DFT results

We ran MACE-MPA-0 (machine-learned potential) on IrPtNiAl$_3$ (No. 99) and found that its volume is 13.4 Å³/atom.

We ran DFT (PBE) on CsLuSeTe (No. 25) (remark: doubtful) and found that its hole mass (harmonic mean over directions) is 0.941 m_e.

We ran DFT (PBEsol) on TlScZr$_2$O$_6$ (No. 38) and found that its density is 4.582 g/cm³, its mean distance to the nearest neighbour is 2.021 Å, its lattice constant a is 7.280 Å, its lattice constant b is 6.022 Å, its lattice constant c is 8.726 Å and its mean distance from the Sc site to its 5 nearest neighbours is 2.054 Å.

When WTi$_2$VSi$_4$ (No. 25) ((001) in-plane biaxial strain of -2.25%) is calculated with DFT (PBE), the density of states within about 0.2 eV of the Fermi level is 0.601 states/eV per atom, the energy relative to the unstrained cell is 13.62 meV/atom and the mean in-plane stress, positive in tension is -6.366 GPa.

We ran DFT-LDA on a free-standing 2D crystal of SnCdSe$_2$ and found that its mean electron mass is 0.29 m_e.

We ran DFT-LDA on WMoS$_2$Se$_2$ (No. 156) ((0001) in-plane biaxial strain of +0.5%) and found that its hole mass (harmonic mean over directions) is 0.692 m_e.

We ran DFT (PBE) on hexagonal tungsten rhenium selenide W₃ReSe₈ (P-6m2, #187) (remark: doubtful: the average over energy may be far from the value at the Fermi level itself, and can even change the other way) and found that its density of states within about 0.4 eV of the Fermi level is 0.253 states/eV per atom.

We ran DFT (PBE) on TaNbN$_2$ (No. 187) ((11-20) in-plane biaxial strain of +3%) and found that its strain normal to the (11-20) plane is -1.676 %.

When a sheet of Bi3InSe3Te3 is calculated with r2SCAN meta-GGA (remark: doubtful), the ionization energy is 5.87 eV.

We ran DFT (PBEsol) on TiNiSi$_2$ (No. 123) ((010) in-plane biaxial strain of -0.75%) and found that its lowest optical phonon at the zone centre (negative if imaginary) is 77.15 cm⁻¹.

When GeBiGaSe$_4$ (No. 119) is calculated with PET-OMAD-S (machine-learned potential), the lowest optical phonon at the zone centre (negative if imaginary) is -100.2 cm⁻¹.

We ran DFT (PBEsol) on ScTiInC (No. 187) and found that its density of states within about 0.2 eV of the Fermi level is 0.622 states/eV per atom.

When Ba$_3$BAsO$_3$ (No. 194) is calculated with r2SCAN+D3(BJ)-ATM (remark: doubtful: it includes the strain energy of another functional's geometry), the energy of formation is -2.57 eV/atom.

We ran r2SCAN meta-GGA on In2GeSnO7 (Cm) and found that its mean electron mass is 0.24 m_e.

We ran DFT (PBEsol) on InZnSiN$_3$ (No. 9) ((001) in-plane biaxial strain of +2.4%) (remark: doubtful) and found that its hole mass (harmonic mean over directions) is 0.898 m_e.

We ran vdW-DF-C09 on FeBr$_2$ (No. 136) (remark: not the ground state) and found that its lowest optical phonon at the zone centre (negative if imaginary) is -41.70 cm⁻¹.